Computed values

| Crystal | System | Method | Remark | Integrated s spin density within the atom's PAW sphere [electrons] | p-electron spin moment of the atom within its PAW sphere [electrons] | d component of the site-projected spin magnetisation (PAW sphere) [electrons] |
|---|---|---|---|---|---|---|
| amorphous InGaZnO4 of low density (5.24 g/cm³) | Ga atom (neighbours O at 1.82, 1.84, 1.87 and 1.89 Å; nearest metal Ga at 3.14 Å; 4.43 Å from the defect) at an O vacancy (charge +1; the missing O was bonded to 1 In, 1 Ga and 1 Zn; nearest metals Ga at 1.6 Å, Zn at 2.4 Å, In at 3.3 Å, Zn at 3.3 Å and Zn at 3.4 Å) | r2SCAN meta-GGA | a learned potential made the glass; this form is never the stable one in HSE06 | 0.004 | 0.004 | 0.001 |